At the r²SCAN+rVV10 level, SrAu2F12 (strontium hexafluoroaurate) (P-4m2) shows a layer electron affinity of 7.85 eV, a layer thickness between outermost nuclei of 7.62 Å, a layer strain when freed of -7.0 %, a layer spacing in the crystal of 6.50 Å and a shortest contact between layers of 2.70 Å.
At the r²SCAN+U+rVV10 level, MnI2 (manganese iodide) (P-3m1) shows a layer electron affinity of 3.32 eV, a layer net moment of 5 μB per formula unit, a layer thickness between outermost nuclei of 3.34 Å, a layer strain when freed of 0.0 %, a layer spacing in the crystal of 6.84 Å and a shortest contact between layers of 4.25 Å.